Simulation summary

Q: What does r²SCAN give for Ca12Cu6In [Im-3, cubic]?
A: The Re ε_r at 633 nm wavelength is -7.5 and the dielectric loss factor ε″ at 633 nm wavelength is 12.

Q: What does r²SCAN give for Nb3VMo4 [Pmmm, orthorhombic]?
A: The Re ε_r at 633 nm wavelength is -2.2 and the dielectric loss factor ε″ at 633 nm wavelength is 23.

Q: What does r²SCAN give for Sr2Pt2Ga3Sn [Cm, monoclinic]?
A: The Re ε_r at 633 nm wavelength is -4.9 and the dielectric loss factor ε″ at 633 nm wavelength is 14.

Task: estimate the r2SCAN+rVV10 result for Y6Sb3PSe2 [C2/m].
Answer: Re ε_r at 633 nm wavelength 7.6 and dielectric loss factor ε″ at 633 nm wavelength 7.0

Task: estimate the r²SCAN result for YPt2CuAl [I-4m2, tetragonal].
Answer: Re ε_r at 633 nm wavelength -7.6 and dielectric loss factor ε″ at 633 nm wavelength 13

Task: estimate the r²SCAN result for Y6Ru5Cu [Immm, orthorhombic].
Answer: Re ε_r at 633 nm wavelength -4.2 and dielectric loss factor ε″ at 633 nm wavelength 13

Q: What does r²SCAN give for Y3ScAl4 [P4/mmm]?
A: The Re ε_r at 633 nm wavelength is -0.89 and the dielectric loss factor ε″ at 633 nm wavelength is 32.

Q: What does r²SCAN give for TaRu2Pt [P4/mmm, tetragonal]?
A: The Re ε_r at 633 nm wavelength is 18 and the dielectric loss factor ε″ at 633 nm wavelength is 35.

Q: What does r²SCAN give for TiVGe [I4/mmm, tetragonal]?
A: The Re ε_r at 633 nm wavelength is -0.57 and the dielectric loss factor ε″ at 633 nm wavelength is 22.

Q: What does r²SCAN give for LaSbP2 [Cm, monoclinic]?
A: The Re ε_r at 633 nm wavelength is 12 and the dielectric loss factor ε″ at 633 nm wavelength is 14.

Q: What does r²SCAN give for TiPd9Al2 [P4/mmm, tetragonal]?
A: The Re ε_r at 633 nm wavelength is -1.6 and the dielectric loss factor ε″ at 633 nm wavelength is 42.

Task: estimate the r²SCAN result for Pd8Ge2As [C2/m, monoclinic].
Answer: Re ε_r at 633 nm wavelength -1.0 and dielectric loss factor ε″ at 633 nm wavelength 19